DFT results

Cs2Ag2TiS4 (space group P42/mcm)
functional: GGA-PBE
energy of formation: -1.03 eV/atom

K₂TlLa₃Se₆ (space group C2/m)
functional: r2SCAN+rVV10
volume: 31.8 Å³/atom